Calculations on rutile GeO2 (P42/mnm) doped with Mo on 4.17% of the Ge sites (1.5×10²¹ cm⁻³) (periodic array of neutral dopants, at the undoped r2SCAN lattice, no spin-orbit coupling) with LAK on r²SCAN geometries (remark: not checked against measurements) yield a band center of the lowest minority-spin Mo d-derived CB state above the valence-band maximum of 3.84 eV, a lower band edge of the lowest minority-channel Mo d resonance in the conduction band with respect to the VBM of 3.73 eV, an E_top(lowest minority-spin Mo d, CB) − E_VBM of 3.93 eV, an occupation of the lowest Mo d level in the conduction band in the minority-spin channel of 0.0 % and a molybdenum share of the lowest minority-spin Mo d band in the conduction band of 79 %.